At the r2SCAN level, rhombohedral SnAl<sub>2</sub>CaO<sub>6</sub> (R32, #155) (pressurized to 10 GPa) shows an a of 5.133 Å, a lattice parameter c of 12.50 Å, a density of 5.391 g cm⁻³, an average nearest-neighbour interatomic distance of 1.908 Å, a min. Ca–1NN distance of 2.204 Å and a longest Ca–X distance (X = first-shell neighbor) of 2.204 Å.

At the PBEsol level, TlGaSeTe (P4mm) (at 4 GPa) shows an a of 3.420 Å, a density of 8.728 g cm⁻³, an average nearest-neighbour interatomic distance of 2.971 Å and a ΔV/V of -9.756 %.

At the PBEsol level, Sn7Si9 (R3m) (-3% biaxial strain in the (0001) plane) shows an a of 4.055 Å, a lattice parameter c of 83.92 Å, a density of 4.519 g cm⁻³, an average nearest-neighbour interatomic distance of 2.463 Å, a min. Sn–1NN distance of 2.529 Å and a longest Sn–X distance (X = first-shell neighbor) of 2.812 Å.

At the PBEsol level, hexagonal ordered Ru<sub>2</sub>Ge<sub>0.5</sub>Si<sub>0.5</sub> (P-6m2, #187) (pressurized to 6 GPa) shows an a of 4.172 Å, a lattice parameter c of 5.207 Å, a density of 10.68 g cm⁻³ and an average nearest-neighbour interatomic distance of 2.461 Å.

At the PBEsol level, Ga2InBN4 (Pm) shows an a of 5.120 Å, a lattice parameter b of 3.115 Å, a lattice parameter c of 5.419 Å, a density of 6.171 g cm⁻³, an average nearest-neighbour interatomic distance of 1.778 Å and a ∠(a, c) of the conventional cell of 90.39 deg.

At the r2SCAN level, orthorhombic Nb<sub>2</sub>ZrPb<sub>3</sub>O<sub>9</sub> (Cmmm, #65) shows an a of 5.807 Å, a lattice parameter b of 17.30 Å, a lattice parameter c of 4.092 Å, a density of 8.421 g cm⁻³, an average nearest-neighbour interatomic distance of 2.197 Å and a min. Zr–1NN distance of 2.046 Å.

At the rev-vdW-DF2 level, WPF (P-6m2) (at 1 GPa) shows an a of 2.823 Å, a lattice parameter c of 12.78 Å, a density of 8.804 g cm⁻³ and an average nearest-neighbour interatomic distance of 2.412 Å.

According to PBEsol, tetragonal SnTiPb<sub>2</sub>O<sub>6</sub> (P4mm, #99) (biaxially strained by +2% in the (001) plane) has an a of 4.069 Å, a lattice parameter c of 7.982 Å, a density of 8.507 g cm⁻³, an average nearest-neighbour interatomic distance of 2.095 Å, a min. O–1NN distance of 1.831 Å and a longest O–X distance (X = first-shell neighbor) of 2.053 Å.